La2MnIr3Si4 (C222, no. 21), As_Si center (site 3 of 3), on 1 of 12 sublattice sites
functional: HISS
DOS within ~0.4 eV of E_F: 0.413 states/eV per atom
spin polarization P close to the Fermi level: 0.98 %
net spin magnetisation per cell: 11.77 Bohr magnetons
largest atomic spin magnetic moment: 4.063 Bohr magnetons

Mg3V2O8 (Cmce), Br substituting for O (site 1 of 3), 1 in 16
functional: MS-PBEl
net spin magnetisation per cell: 1 Bohr magnetons
largest atomic spin magnetic moment: 0.922 Bohr magnetons

Co2AuCu3Sn6(11-20) (P312, no. 149), 10.6 Å thick
functional: HSE06 hybrid DFT
DOS within ~0.2 eV of E_F: 0.457 states/eV per atom

MnAl3, (100) film, about 9 Å thick, with Ga for the outermost Al
functional: r2SCAN meta-GGA
theoretical energy band gap: 0.00 eV

Ti4Fe(1 0 0) (I4/m, no. 87), 3.5 Å thick
functional: DFT-LDA
DOS within ~0.2 eV of E_F: 1.236 states/eV per atom

Hf5Ge3 (P6_3/mcm, no. 193), Ru_Hf center (15-fold site), on 1 of 20 sublattice sites
functional: DFT (PBEsol)
DOS within ~0.4 eV of E_F: 0.544 states/eV per atom

Hf2RhAu3 (P4mm, no. 99), Sc_Hf center (next to 6 Au and 4 Rh), on 1 of 8 sublattice sites
functional: DFT (PBEsol)
DOS within ~0.4 eV of E_F: 0.445 states/eV per atom

In2Al3N5 (C2), (100) surface, 10.9 Å film
functional: N12
remark: doubtful: it includes the strain energy of another functional's geometry
surface energy γ: 2.53 J m-2

BaPdZnSb2(1 1 0) (P4/nmm, no. 129), 7.1 Å thick
functional: HSE06 hybrid DFT
theoretical energy band gap: 0.00 eV

LiNi2IO6 (R3, no. 146), Ni_I^0 center, 40-atom host supercell
functional: r2SCANh
remark: doubtful
theoretical largest gap near E_F: 1.365 eV

In2Al3P3As2 (Cm, no. 8)
functional: DFT (PBEsol)
formation energy: -0.39 eV/atom

PbSi2C3 (P3m1, no. 156), P_Si center (site 1 of 4), on 1 of 12 sublattice sites
functional: r2SCAN meta-GGA
ΔE_sub: 1.88 eV

LiCaSn(11-20) (P-6m2, no. 187), 7.3 Å thick
functional: WC
DOS within ~0.2 eV of E_F: 0.290 states/eV per atom

Ta5W4 (I4/mmm), (110) surface, 20.5 Å film
functional: HISS
DOS within ~0.2 eV of E_F: 0.645 states/eV per atom

CaSc4Pd5, (110) slab, slab thickness of about 9 Å, indexed in the ordered cell, Ca atoms nearest the surface replaced with Sr
functional: DFT (PBEsol)
average nearest-neighbor distance ⟨d_NN⟩: 2.714 Å
out-of-plane distance between the outermost atoms: 8.146 Å
minimum distance d_min from a substitution site to any atom in the rest of the slab: 3.249 Å

ordered GaTe0.5S0.5 (C2/m, no. 12)
functional: rVV10
lowest zone-centre optic mode frequency (negative when imaginary): 52.03 cm^-1

H2ZnSO5 (C2/c), neutral O vacancy (next to 1 H and 1 S), 36-atom cell
functional: HSE06 hybrid DFT
theoretical largest gap near E_F: 5.371 eV
theoretical energy gap between occupied and unoccupied states: 5.371 eV

Ga2AlP3(0 1 0) (Cc, no. 9), 17.3 Å thick
functional: vdW-DF-cx
remark: doubtful: it includes the strain energy of another functional's geometry
surface energy γ: 1.09 J m-2

Pd3Te8 (R-3, no. 148), V_Pd^0 center, 33-atom host supercell
functional: r2SCAN meta-GGA
DOS within ~0.4 eV of E_F: 0.491 states/eV per atom

D022 TaAl3 (I4/mmm), Re substituting for Ta, 1 in 9
functional: r2SCAN meta-GGA
DOS within ~0.4 eV of E_F: 0.223 states/eV per atom

VIr3 (P6_3/mmc, no. 194)
functional: HSE06 hybrid DFT
theoretical energy band gap: 0.00 eV

HfSnGe2O8(1 0 0) (Imm2, no. 44), 9.8 Å thick
functional: HSE06 hybrid DFT
theoretical minimum direct energy gap: 2.756 eV

K3Ba6BiSb2O3 (C2/m)
functional: optPBE-vdW
remark: doubtful: it includes the strain energy of another functional's geometry
formation energy: -1.64 eV/atom

InSbSTe2 (P1), neutral In vacancy (site 2 of 2), 30-atom cell, from the pure elements
functional: DFT-LDA
remark: doubtful: it includes the strain energy of another functional's geometry
E_f: 2.21 eV